Task: estimate the PET-OMat-S (machine-learned potential) result for W3MoSi8 (Cmmm, No. 65).
Answer: G_VRH 159.5 GPa, Young's modulus (Voigt–Reuss–Hill average) 382.6 GPa and ν_VRH 0.199

Task: estimate the r²SCAN result for CsSnSbBr6 (P312, No. 149).
Answer: G_VRH 2.11 GPa, Young's modulus (Voigt–Reuss–Hill average) 5.92 GPa, elastic tensor component C11 17.13 GPa, elastic tensor component C12 13.79 GPa and elastic tensor component C13 8.31 GPa